Calculated properties

| formula | space group | theory | result |
|---|---|---|---|
| LuAuTe2 | P-42_1m, no. 113 | r²SCAN, of the electrons alone, at long wavelengths | birefringence Δn 0.361; refractive index n 3.619 |
| LiRhF4 | P2_1/c, no. 14 | HSE06 | theoretical minimum direct energy gap 3.14 eV |
| ilmenite-type MgSnO3 | R-3 | r2SCAN | net magnetic moment μ 0.00 μB/atom |
| RbYS2 | R-3m, no. 166 | r²SCAN+rVV10 | theoretical density 3.67 g/cm³; energy above the convex hull of competing phases -205 meV per atom; cohesive energy Ec 5.01 eV per atom |
| BaPb3Cl8 | Pm, no. 6 | HSE06 | theoretical minimum direct energy gap 4.80 eV |
| LiGaSiTe4 | I-4, no. 82 | r2SCAN | theoretical band-gap energy 1.86 eV |
| LiZn3BO5 | P2_1, no. 4 | r2SCAN | ΔHf -1.98 eV per atom |
| wolframite-type scandium tantalate | - | Boltzmann equation in PBEsol | average phonon thermal conductivity at room temperature from Boltzmann transport with the PBEsol functional 8.38 W m⁻¹ K⁻¹ |